Calculated properties

- Lu4Ru7Ge6 in Im-3m, neutral Ru-on-Lu antisite, 34-atom cell: GGA-PBEsol near-Fermi-level density of states (DOS, window half-width ≈ 0.4 eV) 0.747 states/eV per atom
- rhombohedral TaS2 (tantalum(IV) sulfide) in No. 166, Zn_Ta center, site fraction 1/8: GGA-PBEsol near-Fermi-level density of states (DOS, window half-width ≈ 0.4 eV) 0.386 states/eV per atom
- tetragonal HfRh6Sn in No. 123, Bi_Sn center, site fraction 1/4: r²SCAN+SOC near-Fermi-level density of states (DOS, window half-width ≈ 0.4 eV) 0.795 states/eV per atom
- tetragonal LaPt2Zn2 in No. 139: optB88-vdW near-Fermi-level density of states (DOS, window half-width ≈ 0.4 eV) 0.445 states/eV per atom
- tetragonal La3ScSn12 in No. 123, V_Sn^× center (site 3 of 5), 32-site supercell: r²SCAN near-Fermi-level density of states (DOS, window half-width ≈ 0.4 eV) 0.523 states/eV per atom
- orthorhombic MoAlB4 in No. 71, C_B center, site fraction 1/16: HSE near-Fermi-level density of states (DOS, window half-width ≈ 0.4 eV) 0.221 states/eV per atom
- monoclinic SnGe11 in No. 6, V_Ge^× center (site 5 of 11), 24-site supercell: SCAN near-Fermi-level density of states (DOS, window half-width ≈ 0.4 eV) 0.175 states/eV per atom
- triclinic Sr3PdGa3 in No. 2: r²SCAN near-Fermi-level density of states (DOS, window half-width ≈ 0.4 eV) 0.669 states/eV per atom
- tetragonal ScPd5S in No. 123, Sc_Pd^× center (12-fold site), 28-site supercell: r²SCAN near-Fermi-level density of states (DOS, window half-width ≈ 0.4 eV) 0.435 states/eV per atom
- orthorhombic In6AsSb5 in No. 38, In_Sb^× center (next to 6 In and 2 Sb), 24-site supercell: GGA-PBEsol near-Fermi-level density of states (DOS, window half-width ≈ 0.4 eV) 0.392 states/eV per atom
- cubic MgYAgCu in No. 216, V_Ag^× center, 32-site supercell: HSE near-Fermi-level density of states (DOS, window half-width ≈ 0.4 eV) 0.585 states/eV per atom
- CsCl-type PdCu, Ta_Pd center, site fraction 1/16: r²SCAN (remark: doubtful: the average over energy may be far from the value at the Fermi level itself, and can even change the other way) near-Fermi-level density of states (DOS, window half-width ≈ 0.4 eV) 0.414 states/eV per atom